[r2SCAN+rVV10] a-Ta2O5 with OH coverage of 4.7 nm⁻², surface O atom (bonded to 2 Ta, and to Zr of the adsorbate; 1.7 Å below the adsorbate-free surface's top heavy atom) beside the adsorbed product of the step O-Zr(NMe2)3* + H2O → O-Zr(NMe2)2(OH)* + HNMe2 (earlier: Zr(NMe2)4 binds at O-H and loses NMe2 as HNMe2), coverage 0.79 per nm² (remark: one small patch, and a learned potential made the glass; the surface is metastable, as it has a lower form; one NMe2 had taken a further hydrogen beforehand, which the equation doesn't show; the product may have lower forms): O-Ta bond length (min) = 1.99 Å, longest O–Ta bond length = 2.16 Å, surface–adsorbate O–Zr bond length = 2.11 Å